Calculated properties

Q: What does DFT (r2SCAN) give for O9V2Zn4 in P21, #4?
A: The flatness of the equilibrium shape is 1.1.

Task: estimate the DFT (r2SCAN) result for PtTl3 in P6322, #182 (remark: with most of the surface rearranged).
Answer: flatness of the equilibrium shape 1 and share of the equilibrium shape on {0001} 0.0 %

Q: What does DFT (r2SCAN) give for AlGa2N3 in Imm2, #44?
A: The flatness of the equilibrium shape is 1.065.

Q: What does DFT (r2SCAN) give for NbO4Tl3 in Imm2, #44?
A: The flatness of the equilibrium shape is 1.076 and the mean surface energy of the equilibrium shape is 0.27 J/m².

Q: What does DFT (r2SCAN) give for wurtzite GaP?
A: The flatness of the equilibrium shape is 1, the share of the equilibrium shape on its main form of face is 39.7 % and the mean surface energy of the equilibrium shape is 0.88 J/m².
Experimentally, GaP (zinc-blende, F-43m) has a surface energy of 1.9 J/m² ((110) face).

Task: estimate the r2SCAN+rVV10 result for Ba5Li2O15W3 in P63mc, #186 (remark: with most of the surface rearranged).
Answer: flatness of the equilibrium shape 1.091, share of the equilibrium shape on its main form of face 38 %, mean surface energy of the equilibrium shape 0.85 J/m², formation energy of a 5 nm particle -2.818 eV per atom and sphericity of the equilibrium shape 0.86

Task: estimate the r2SCAN+rVV10 result for Ag2HgS2Se2Sn in C2, #5.
Answer: flatness of the equilibrium shape 1.21, share of the equilibrium shape on its main form of face 30 % and mean surface energy of the equilibrium shape 0.412 J/m²

Task: estimate the DFT (r2SCAN) result for Ca3Co2O7 in Cmc21.
Answer: flatness of the equilibrium shape 1.08